Computed values

Q: What does r²SCAN give for trigonal MgZn5S4Se2 [P3m1] ((0001)-plane biaxial strain: +2%, cell clamped out of plane) (remark: without LO-TO splitting)?
A: The highest phonon wavenumber at q = 0 (without LO–TO splitting) is 376 cm⁻¹.

Q: What does PBEsol give for tetragonal Cu4HfTe4 [I-42m] (remark: without LO-TO splitting)?
A: The highest phonon wavenumber at q = 0 (without LO–TO splitting) is 217 cm⁻¹.